Simulation summary

Calculations on the etch reaction 1/2 Y2O3(s) + 3 Hacac(g) → Y(acac)3(g) + 1.5 H2O(g) of Y2O3 (bulk) (Ia-3) with r2SCAN+rVV10 yield an overall reaction energy per atom removed of -0.24 eV.